Crystal, Space group, System, Functional, Remark, Result
diamond cubic silicon, Fd-3m, "N_i-C_i pair, N↑ − N↓ equivalent to 1 μB at q = 0 and 0 μB at q = -1", r²SCAN, such values missed their lab check, photoluminescence linewidth at 0 K for recombination of a valence-band hole with the defect in charge state -1 0.12 eV
monoclinic gallium(III) oxide, -, "V_Ga-Ca_Ga pair, at Ga sites with 4 O neighbors (average 1.84 Å) and 6 O neighbors (average 2.00 Å), spin moment 1 μB in the +1 charge state and 2 μB in the 0 charge state", HISS, the same atoms are lower as another defect; the spin is unsure; may be a broken-symmetry spin state; such values missed their lab check, PL band width W(0 K) for electron capture by the +1 state 0.60 eV
4H-silicon carbide, P63mc, "C_i-Mg_Si pair, k configuration on the Si sublattice, M(q = 0) = 0 μ_B, M(q = -1) = 1 μ_B", HISS, such values missed their lab check, photoluminescence linewidth at 0 K for recombination of a valence-band hole with the defect in charge state -1 0.41 eV
ordered Hf0.5Zr0.5O2, Pc, "H_i-W_Hf pair, total spin moment of 1 μB in the +2 charge state and 2 μB in the +1 charge state, with a metastable structure in the +2 charge state", r²SCAN, the pair isn't bound at some charges; the host also self-traps holes; such values missed their lab check, photoluminescence linewidth at 0 K for recombination of a valence-band hole with the defect in charge state +1 0.53 eV
wurtzite gallium(III) nitride, -, "V_Ga-Al_Ga pair, N↑ − N↓ equivalent to 2 μB at q = -1 and 1 μB at q = -2", DD-r²SCAN, such values missed their lab check, PL band width W(0 K) for electron capture by the -1 state 0.42 eV; photoluminescence linewidth at 0 K for recombination of a valence-band hole with the defect in charge state -2 0.38 eV
rutile SnO2, P42/mnm, "Co on Sn's site, net spin 1 μB at charge 0 and 2 μB at charge -1, in a metastable form at charge -1", HSE06, a lower electronic state was found; such values missed their lab check, photoluminescence linewidth at 0 K for recombination of a valence-band hole with the defect in charge state -1 0.49 eV
zinc blende gallium(III) arsenide, -, "Ta_i center, N↑ − N↓ equivalent to 3 μB at q = +2 and 2 μB at q = +1", HISS, such values missed their lab check, PL band width W(0 K) for electron capture by the +2 state 0.12 eV; photoluminescence linewidth at 0 K for recombination of a valence-band hole with the defect in charge state +1 0.15 eV
cubic boron arsenide, -, "vanadium on the boron site, total spin moment of 2 μB in the 0 charge state and 3 μB in the -1 charge state, with a metastable structure in the -1 charge state", DD-r²SCAN, such values missed their lab check, photoluminescence linewidth at 0 K for recombination of a valence-band hole with the defect in charge state -1 0.14 eV
rhombohedral LAO, R-3c, "Co_Al center, total spin moment of 2 μB in the 0 charge state and 3 μB in the -1 charge state, with a metastable structure in the 0 charge state", HSE06, a lower electronic state was found; such values missed their lab check, PL band width W(0 K) for electron capture by the 0 state 0.64 eV; photoluminescence linewidth at 0 K for recombination of a valence-band hole with the defect in charge state -1 0.59 eV
alpha-aluminum oxide, R-3c, "Pt_i center, N↑ − N↓ equivalent to 0 μB at q = +4 and 1 μB at q = +3", r²SCAN, the same atoms are lower as another defect; an unsure charge correction; such values missed their lab check, PL band width W(0 K) for electron capture by the +4 state 0.85 eV
bixbyite indium(III) oxide, Ia-3, "Ir_In center, In site surrounded by 6 O atoms averaging 2.18 Å away, m_tot(q = +2) = 2 μB, m_tot(q = +1) = 1 μB", HSE06, such values missed their lab check, PL band width W(0 K) for electron capture by the +2 state 0.47 eV
wurtzite aluminum nitride, -, "V_Al-S_N pair, total spin moment of 2 μB in the 0 charge state and 1 μB in the -1 charge state, with a metastable structure in the -1 charge state", HSE06, such values missed their lab check, photoluminescence linewidth at 0 K for recombination of a valence-band hole with the defect in charge state -1 0.52 eV
tetragonal SrTiO3, I4/mcm, "Ir on Ti's site, net spin 2 μB at charge +1 and 1 μB at charge 0", DD-r²SCAN, depends on the cell's size; may include a distortion of the host itself; such values missed their lab check, PL band width W(0 K) for electron capture by the +1 state 0.55 eV
zinc blende Si0.5Ge0.5, F-43m, "H_i-Ga_Si pair, ordered alloy, total magnetic moment 1 μB for q = -1 and 0 μB for q = -2, metastable configuration for q = -1", r²SCAN, one charge is never the lowest (negative U); the pair isn't bound at some charges; depends on the cell's size; such values missed their lab check, PL band width W(0 K) for electron capture by the -1 state 0.10 eV; photoluminescence linewidth at 0 K for recombination of a valence-band hole with the defect in charge state -2 0.05 eV
monoclinic ZrO2, P21/c, "Be on Zr's site, net spin 1 μB at charge -1 and 0 μB at charge -2", HISS, it has rearranged away from the named sites; one charge is never the lowest (negative U); such values missed their lab check, PL band width W(0 K) for electron capture by the -1 state 0.65 eV
quartz (silicon dioxide), P3221, "Li_i-Zr_Si pair, N↑ − N↓ equivalent to 0 μB at q = +1 and 1 μB at q = 0", HSE06, such values missed their lab check, photoluminescence linewidth at 0 K for recombination of a valence-band hole with the defect in charge state 0 0.61 eV
monoclinic hafnia, -, "V_O-S_O pair, on O bonded to 3 Hf at 2.08 Å on average and O bonded to 3 Hf at 2.08 Å on average, magnetization 1 μB per cell at charge +3 and 0 μB per cell at charge +2, not the lowest-energy form at charge +3", DD-r²SCAN, it has rearranged away from the named sites; one charge is never the lowest (negative U); such values missed their lab check, PL band width W(0 K) for electron capture by the +3 state 0.54 eV
hexagonal lanthana, -, "Cr_La center, N↑ − N↓ equivalent to 1 μB at q = +4 and 0 μB at q = +3", HISS, an unsure charge correction; such values missed their lab check, PL band width W(0 K) for electron capture by the +4 state 0.47 eV
cubic yttria, Ia-3, "Bi_Y center, Y site surrounded by 6 O atoms averaging 2.28 Å away, m_tot(q = 0) = 0 μB, m_tot(q = -1) = 1 μB", r²SCAN, one charge is never the lowest (negative U); the host also self-traps holes; such values missed their lab check, photoluminescence linewidth at 0 K for recombination of a valence-band hole with the defect in charge state -1 0.47 eV
β-Si3N4, P63/m, "Al on Si's site next to Si on N's site, on the N site with 3 Si neighbours at a mean 1.73 Å, net spin 0 μB at charge 0 and 1 μB at charge -1, in a metastable form at charge -1", HISS, one charge is never the lowest (negative U); the pair isn't bound at some charges; such values missed their lab check, photoluminescence linewidth at 0 K for recombination of a valence-band hole with the defect in charge state -1 0.43 eV
diamond (carbon), -, "Nb_C center, N↑ − N↓ equivalent to 0 μB at q = +1 and 1 μB at q = 0", HISS, such values missed their lab check, PL band width W(0 K) for electron capture by the +1 state 0.20 eV
rutile TiO2, P42/mnm, "Tc on Ti's site, net spin 3 μB at charge -2 and 4 μB at charge -3", HISS, a lower electronic state was found; depends on the cell's size; the host also self-traps holes; such values missed their lab check, photoluminescence linewidth at 0 K for recombination of a valence-band hole with the defect in charge state -3 0.66 eV
bixbyite scandia, -, "Mg_Sc center, Sc site with 6 O ligands, mean bond length 2.12 Å, net spin moment 1 μB when the charge is 0 and 0 μB when it is -1, metastable geometry at charge -1", HISS, the same atoms are lower as another defect; such values missed their lab check, PL band width W(0 K) for electron capture by the 0 state 0.66 eV
IGZO, P2/m, "V_Ga-Sn_Ga pair, ordered-cation model, N↑ − N↓ equivalent to 1 μB at q = -1 and 0 μB at q = -2", r²SCAN, one charge is never the lowest (negative U); such values missed their lab check, PL band width W(0 K) for electron capture by the -1 state 0.36 eV
germanium-I, -, "Al_Ge-Al_Ge pair, N↑ − N↓ equivalent to 0 μB at q = 0 and 1 μB at q = -1", HISS, a lower electronic state was found; the pair isn't bound at some charges; such values missed their lab check, PL band width W(0 K) for electron capture by the 0 state 0.22 eV
BN, F-43m, "Co on B's site, net spin 2 μB at charge 0 and 3 μB at charge -1", r²SCAN, such values missed their lab check, PL band width W(0 K) for electron capture by the 0 state 0.56 eV; photoluminescence linewidth at 0 K for recombination of a valence-band hole with the defect in charge state -1 0.52 eV